Calculated properties

tetragonal IrIn2 (101) in I4/mcm, 10.7 Å film by PBEsol -> density of states within about 0.2 eV of the Fermi energy 0.424 states/eV per atom
V3W3Cr2, (010) film, about 8 Å thick ({110} on the underlying tetragonal axes) by HSE06 -> density of states within about 0.2 eV of the Fermi energy 0.516 states/eV per atom